{"compound": "GaAgP₂Se₅S", "space_group": "P1, no. 1", "method": "DFT (LDA)", "remark": "doubtful: it includes the strain energy of another functional's geometry", "energy of mixing from AgGaP2S6 and AgGaP2Se6 in the C2 structure [meV/atom]": 2.069}